DFT results

1. Rh, (111) film, about 11 Å thick: WC density of states within about 0.2 eV of the Fermi energy 1.436 states/eV per atom